DFT results

[DFT-HSE06] RuIn₃(100) slab [P4₂/mnm, No. 136], terminated by 2 In, with RuIn₂ beneath, from the bulk band edges: ionization potential = 4.50 eV
[DFT-r2SCAN] Ca₃Si₈P₁₄(100) slab [P2₁/c, No. 14], P-terminated, with P, P and 2 Si beneath, from the bulk band edges: ionization potential = 5.24 eV
[DFT-r2SCAN] La₂MoO₆(116) slab [I4₁/acd, No. 142], O-terminated, with 2 O beneath: surface energy = 0.60 J/m2
[r2SCAN+rVV10 with HSE06 band edges] Al4SnSe7 [Pc], Se on Sn's site: transition level above valence band (+2/+1) = 0.32 eV, transition level below conduction band (+2/+1) = 2.89 eV, transition level above valence band (+1/0) = 0.62 eV, transition level below conduction band (+1/0) = 2.59 eV, transition level above valence band (0/-1) = 1.43 eV, transition level below conduction band (0/-1) = 1.78 eV
[r2SCAN with HSE06 band edges] trirutile ZnSb₂O₆, Sb vacancy: unpaired electrons (charge +1) = 0.00, unpaired electrons (charge 0) = 1, unpaired electrons (charge -1) = 0.00, unpaired electrons (charge -3) = 2
[r2SCAN with HSE06 band edges] zincblende GaN [F4̄3m, No. 216], N vacancy: zero phonon line (electron capture at charge +2) = 2.71 eV, relaxation energy (electron capture at charge +2) = 0.84 eV, mean phonon energy (electron capture at charge +2) = 38 meV, lower bound on the Huang Rhys factor (electron capture at charge +2) = 21.8, classical barrier to nonradiative capture (electron capture at charge +2) = 1.05 eV, emission peak if radiative (electron capture at charge +2) = 1.87 eV
[r2SCAN+U] CaCo₂F₆(101̄0) slab [P3̄1m, No. 162], terminated by a half layer of CaF₂, with CoF₂ beneath: surface energy = 0.86 J/m2
[r2SCAN+rVV10] ScInSe2 [R3m], (01-12) surface, ending in Se over Sc, Se and In and, on the other side, ending in In over Se: mean surface energy = 0.59 J/m², mean tensile surface stress averaged over directions = 0.1 N/m